DFT results

With r²SCAN+rVV10, we obtain for a surface N atom (bonded to 3 Si, and to Hf of the adsorbate; 0.3 Å below the adsorbate-free surface's top heavy atom) beside reacted HfCl4 (split into Cl2Hf (on N and Si) and 2 × Cl (on Si)) on bare (10-10) β-Si3N4 (coverage 0.76 per nm²) (remark: other products may be lower) a shortest bond length N-Si of 1.74 Å, a longest bond length N-Si of 1.79 Å and a bond length N-Hf (to the adsorbate) of 2.35 Å.